First-principles data

At the r²SCAN level, a (001)-oriented CaPtGe surface in P213 (9.6 Å slab) shows a ⟨d_NN⟩ of 2.584 Å, a vertical distance between the film's topmost and bottommost nuclei of 8.898 Å and a minimum atomic pair distance r_min of 2.366 Å.